First-principles data

We ran DFT (r2SCAN) on the (10-11) surface of BaMg2N2 [P-3m1] and found that its surface energy is 0.58 J/m².
When the (11-23) surface of CaCu3S3 [R-3] is calculated with DFT (r2SCAN), the surface energy is 0.37 J/m².
We ran DFT (r2SCAN) on the (331) surface of Ni2ZrAl [Fm-3m] (without spin polarization) and found that its surface energy is 2.00 J/m².
When the (21-30) surface of Cu3Si [P63/mmc] is calculated with DFT (r2SCAN), the surface energy is 1.29 J/m².
When the (017) surface of La3Ni4P4 [Immm] (without spin polarization) is calculated with DFT (r2SCAN), the surface energy is 1.00 J/m².
When the (10-13) surface of TiNbC [P3m1] is calculated with DFT (r2SCAN), the surface energy is 2.30 J/m².
We ran r2SCAN+rVV10 on the (20-1) surface of Bi4As3Se [Pm] and found that its surface energy is 0.45 J/m².
When the (110) surface of Ta16W11Os5 [Im-3m] is calculated with DFT (r2SCAN), the surface energy is 3.22 J/m².